LaYSc2Zn2In2 [P-4m2] by PBEsol -> volume 23.1 Å3/atom
Y2Mn2ReNiSi4 [I-4] by HSE06 -> volume 16.7 Å3/atom
Pb3Sn2S4Se [I4mm] by HSE06 -> volume 26.7 Å3/atom
Cd2TeSe [P3m1] by PBEsol -> volume 31.2 Å3/atom